Relaxed structures from a DFT study of HN(CH3)2 adsorbed on Al/Cu-terminated θ-CuAl2(101)

They can include metastable forms and reference structures, such as a clean host or a free molecule. Learned potentials proposed many of the starting structures, and made any amorphous part.

A slab (Al48C2Cu24H7N), relaxed in rev-vdW-DF2 with the first 30 atoms held:
82
Lattice="12.0884 0 0 -3.0221 11.6434 0 0 0 22.5" pbc="T T F"
Al 3.979 2.763 6
Al 10.023 2.763 6
Al 0.957 6.644 6
Al 7.001 6.644 6
Al -2.065 10.525 6
Al 3.979 10.525 6
Cu 0 1.254 6.348
Cu 6.044 1.254 6.348
Cu 3.022 5.135 6.348
Cu 9.066 5.135 6.348
Cu 0 9.016 6.348
Cu 6.044 9.016 6.348
Al 0.957 3.626 6.696
Al 7.001 3.626 6.696
Al 3.979 7.507 6.696
Al 10.023 7.507 6.696
Al 0.957 11.388 6.696
Al 7.001 11.388 6.696
Al 2.065 1.235 7.896
Al 8.11 1.235 7.896
Al -0.957 5.116 7.896
Al 5.088 5.116 7.896
Al 2.065 8.997 7.896
Al 8.11 8.997 7.896
Cu 3.022 3.607 8.244
Cu 9.066 3.607 8.244
Cu 0 7.488 8.244
Cu 6.044 7.488 8.244
Cu 3.022 11.369 8.244
Cu 9.066 11.369 8.244
Al 5.055 2.08 8.595
Al 11.116 2.073 8.604
Al 2.058 5.974 8.59
Al 8.09 5.962 8.588
Al -0.988 9.83 8.575
Al 5.068 9.844 8.589
Al 0.947 3.61 9.707
Al 0.977 11.303 9.698
Al 7.007 3.564 9.756
Al 3.998 7.448 9.763
Al 10.031 7.445 9.755
Al 7.009 11.322 9.763
Cu 9.047 2.041 10.147
Cu -0.02 5.933 10.13
Cu 6.031 5.917 10.143
Cu 3.012 9.793 10.149
Cu 9.045 9.796 10.148
Cu 2.981 2.061 10.188
Al 0.951 0.475 10.516
Al 7.024 0.474 10.503
Al 3.979 4.384 10.508
Al 10.021 4.393 10.489
Al 0.973 8.238 10.504
Al 7.003 8.247 10.507
Al 5.065 1.981 11.596
Al 11.072 2.023 11.644
Al -1.006 9.715 11.639
Al 1.995 5.853 11.672
Al 8.055 5.871 11.656
Al 5.037 9.751 11.656
Cu 3.082 0.346 11.915
Cu 9.093 0.425 12.04
Cu -0.011 4.329 12.004
Cu 6.059 4.296 12.036
Cu 3.041 8.165 12.037
Cu 9.078 8.175 12.038
Al 7.708 2.513 12.342
Al 1.615 2.561 12.275
Al -1.357 6.401 12.347
Al 4.686 6.387 12.335
Al 1.668 10.239 12.34
Al 7.689 10.258 12.34
H 2.765 1.469 14.231
N 2.088 2.25 14.267
H 3.669 3.666 14.286
H 0.499 0.896 14.628
H 2.081 4.286 14.828
C 2.766 3.427 14.868
H 0.15 2.602 15.027
C 0.915 1.814 15.065
H 3.043 3.222 15.913
H 1.206 1.63 16.11

A slab (Al48C2Cu24H7N), relaxed in rev-vdW-DF2 with the first 30 atoms held:
82
Lattice="12.0884 0 0 -3.0221 11.6434 0 0 0 22.5" pbc="T T F"
Al 3.979 2.763 6
Al 10.023 2.763 6
Al 0.957 6.644 6
Al 7.001 6.644 6
Al -2.065 10.525 6
Al 3.979 10.525 6
Cu 0 1.254 6.348
Cu 6.044 1.254 6.348
Cu 3.022 5.135 6.348
Cu 9.066 5.135 6.348
Cu 0 9.016 6.348
Cu 6.044 9.016 6.348
Al 0.957 3.626 6.696
Al 7.001 3.626 6.696
Al 3.979 7.507 6.696
Al 10.023 7.507 6.696
Al 0.957 11.388 6.696
Al 7.001 11.388 6.696
Al 2.065 1.235 7.896
Al 8.11 1.235 7.896
Al -0.957 5.116 7.896
Al 5.088 5.116 7.896
Al 2.065 8.997 7.896
Al 8.11 8.997 7.896
Cu 3.022 3.607 8.244
Cu 9.066 3.607 8.244
Cu 0 7.488 8.244
Cu 6.044 7.488 8.244
Cu 3.022 11.369 8.244
Cu 9.066 11.369 8.244
Al 5.068 2.081 8.589
Al 11.1 2.068 8.575
Al 2.033 5.961 8.595
Al 8.094 5.955 8.604
Al 5.068 9.843 8.588
Al -0.964 9.855 8.591
Al 0.978 3.54 9.698
Al 10.014 7.491 9.707
Al 7.009 3.56 9.763
Al 3.985 7.445 9.755
Al 0.976 11.329 9.763
Al 7.009 11.326 9.755
Cu 3.012 2.03 10.149
Cu 9.045 2.033 10.148
Cu 6.025 5.922 10.147
Cu 3.009 9.798 10.143
Cu 9.046 9.814 10.13
Cu -0.041 5.941 10.188
Al 0.973 0.475 10.504
Al 7.003 0.484 10.507
Al 4.002 4.355 10.503
Al 10.017 4.355 10.516
Al 0.957 8.265 10.508
Al 6.999 8.274 10.489
Al 11.082 1.951 11.638
Al 2.042 5.862 11.596
Al 8.049 5.903 11.644
Al 5.037 1.988 11.656
Al -1.027 9.733 11.672
Al 5.033 9.752 11.656
Cu 0.061 4.226 11.914
Cu 3.041 0.402 12.037
Cu 9.078 0.412 12.038
Cu 6.071 4.306 12.04
Cu 3.037 8.177 12.036
Cu 9.055 8.21 12.004
Al 1.669 2.476 12.34
Al 7.689 2.495 12.34
Al -1.408 6.44 12.275
Al 4.686 6.394 12.342
Al 1.664 10.267 12.335
Al 7.709 10.282 12.347
H -0.264 5.34 14.229
N -0.937 6.125 14.267
H 0.65 7.533 14.285
H 9.556 4.777 14.627
H -0.933 8.16 14.831
C -0.253 7.298 14.868
H 9.215 6.485 15.028
C 9.976 5.693 15.065
H 0.025 7.089 15.912
H 10.268 5.507 16.11

A slab (Al48C2Cu24H7N), relaxed in rev-vdW-DF2 with the first 30 atoms held:
82
Lattice="12.0884 0 0 -3.0221 11.6434 0 0 0 22.5" pbc="T T F"
Al 3.979 2.763 6
Al 10.023 2.763 6
Al 0.957 6.644 6
Al 7.001 6.644 6
Al -2.065 10.525 6
Al 3.979 10.525 6
Cu 0 1.254 6.348
Cu 6.044 1.254 6.348
Cu 3.022 5.135 6.348
Cu 9.066 5.135 6.348
Cu 0 9.016 6.348
Cu 6.044 9.016 6.348
Al 0.957 3.626 6.696
Al 7.001 3.626 6.696
Al 3.979 7.507 6.696
Al 10.023 7.507 6.696
Al 0.957 11.388 6.696
Al 7.001 11.388 6.696
Al 2.065 1.235 7.896
Al 8.11 1.235 7.896
Al -0.957 5.116 7.896
Al 5.088 5.116 7.896
Al 2.065 8.997 7.896
Al 8.11 8.997 7.896
Cu 3.022 3.607 8.244
Cu 9.066 3.607 8.244
Cu 0 7.488 8.244
Cu 6.044 7.488 8.244
Cu 3.022 11.369 8.244
Cu 9.066 11.369 8.244
Al 5.06 2.071 8.576
Al 11.114 2.082 8.589
Al 2.054 5.957 8.606
Al 8.082 5.961 8.593
Al -0.974 9.843 8.588
Al 5.08 9.855 8.591
Al 7.019 3.544 9.713
Al 3.976 7.487 9.72
Al 0.967 3.561 9.764
Al 10.032 7.445 9.754
Al 0.968 11.327 9.756
Al 7.021 11.328 9.764
Cu 3.003 2.033 10.149
Cu 9.058 2.031 10.148
Cu -0.015 5.923 10.148
Cu 3.004 9.816 10.127
Cu 9.055 9.801 10.143
Cu 6.011 5.941 10.182
Al 0.963 0.485 10.507
Al 7.02 0.474 10.505
Al 3.973 4.354 10.514
Al 10.052 4.354 10.502
Al 0.953 8.276 10.486
Al 7.005 8.269 10.505
Al 5.046 1.961 11.631
Al 2.009 5.905 11.647
Al 8.091 5.865 11.592
Al 11.084 1.988 11.656
Al 5.017 9.734 11.681
Al -1.009 9.755 11.657
Cu 6.093 4.254 11.94
Cu 3.042 0.414 12.039
Cu 9.086 0.406 12.038
Cu 0.03 4.306 12.041
Cu 3.014 8.206 11.993
Cu 9.085 8.179 12.032
Al 1.646 2.493 12.341
Al 7.71 2.489 12.334
Al -1.357 6.393 12.341
Al 4.648 6.414 12.29
Al 1.667 10.274 12.346
Al 7.708 10.267 12.338
N 4.84 6.421 14.356
H 6.514 7.727 14.368
H 6.894 5.995 14.587
H 4.189 7.191 14.574
H 4.977 4.343 14.696
H 3.31 4.985 14.653
C 6.188 6.795 14.852
C 4.334 5.182 14.999
H 6.177 6.927 15.945
H 4.345 5.281 16.095
